ThSc4 (space group Cmmm), (041) surface / r²SCAN / surface formation energy 1.2 J/m2
VFe4Co (space group P3m1), (01-11) surface / r²SCAN / surface formation energy 2.8 J/m2
Rb2GeSe3 (space group C2/m), (11-1) surface / r2SCAN+rVV10 / surface formation energy 0.2 J/m2
Ti3Ta2C4 (space group C2/m), (201) surface / r²SCAN / surface formation energy 2.4 J/m2
hexagonal BaAl2O4 (space group P6_3), (10-12) surface / r²SCAN / surface formation energy 1.5 J/m2
Hf2AlC MAX phase (space group P6_3/mmc), (0001) surface / GGA-PBEsol / surface formation energy 2.0 J/m2
Fe2Ni9Sb (space group P4/mmm), (001) surface / r²SCAN / surface formation energy 1.5 J/m2
Sc2OI3 (space group C2/m), (20-3) surface / r2SCAN+rVV10 / surface formation energy 0.1 J/m2
ZrSn2Se4 (space group Pbam), (110) surface / r2SCAN+rVV10 / surface formation energy 0.2 J/m2
TmSc(BO3)2 (space group R-3), (10-17) surface / r²SCAN / surface formation energy 1.2 J/m2
zinc blende FeN (space group F-43m), (331) surface, spin polarisation off / GGA-PBEsol / surface formation energy 1.7 J/m2
CuSn2Sb3 (space group R3m), (01-18) surface / r2SCAN+rVV10 (remark: perhaps lowered by a distortion) / surface formation energy 0.5 J/m2
Cu3AsS4 (space group P-43m), (111) surface / r²SCAN / surface formation energy 0.3 J/m2
Ca5Cu2 (space group C2/c), (11-1) surface / r²SCAN / surface formation energy 0.6 J/m2
K2LiGaAs2 (space group Cmce), (010) surface / r²SCAN / surface formation energy 0.1 J/m2
Ta4GaSi (space group I422), (321) surface / r²SCAN / surface formation energy 2.9 J/m2